DFT results

PET-OMat-S (machine-learned potential) run on SnSiO4 (I-4), under uniaxial strain of -1.2% in the [100] direction finished: volume = 18.3 Å³/atom
PBEsol+DMFT run on RuCo2Ni2 (C2/m) finished: largest lasting moment of a d shell in the paramagnet = 0.993 μB, largest instantaneous moment of a d shell = 1.697 μB, mass enhancement of the quasiparticles = 2.351